Simulation summary

Q: What does r2SCAN give for orthorhombic InSn2 in Pnnm (remark: doubtful: it relaxed to a cell whose proportions differ from the given one's by over 8%)?
A: The N(E) within ~0.2 eV of E_F is 0.561 states/eV per atom, the orientationally averaged unscreened plasma frequency is 5.129 eV and the ρ_0λ averaged over transport directions is 15.17 10⁻¹⁶ Ω m².

Task: estimate the PBEsol result for orthorhombic Ta2NbAu6Ga3 in Cmmm.
Answer: N(E) within ~0.4 eV of E_F 0.494 states/eV per atom and ω_max(Γ) of the simulation cell 197.2 cm^-1

Task: estimate the r2SCAN result for GaAl2N2As in P21.
Answer: heat of formation -0.88 eV/atom

Q: What does SevenNet-l3i5 (machine-learned potential) give for orthorhombic gadolinium scandium oxide (GdScO3) in Pnma (+1% uniaxial strain along [100])?
A: The E_strain is 0.841 meV atom⁻¹ and the uniaxial tensile stress (negative in compression) is 2.112 GPa.

Task: estimate the HSE06 result for HfCuZn6 in P4/mmm.
Answer: heat of formation -0.10 eV/atom

Task: estimate the r2SCAN+D3(BJ) result for cubic Ba4Te3O in Pm-3m.
Answer: lowest zone-centre optic mode frequency (negative when imaginary) -158.9 cm^-1 and refractive index difference n_e − n_o 0.000

Q: What does rVV10 give for rhombohedral vanadium aluminium carbide (V2AlC) in R-3m?
A: The N(E) within ~0.2 eV of E_F is 0.890 states/eV per atom, the ⟨v_F⟩ is 2.335 10⁵ m/s and the energy difference ΔE with respect to the P63/mmc phase is 91.05 meV atom⁻¹.

Q: What does r2SCAN give for hexagonal TiPdSi in P63mc?
A: The crystal density is 6.644 g/cm³, the average nearest-neighbor distance ⟨d_NN⟩ is 2.513 angstrom, the length of lattice vector a is 4.119 angstrom, the c-axis lattice parameter is 6.204 angstrom and the ⟨d_NN⟩ (Pd site, 7-fold coordination) is 2.539 angstrom.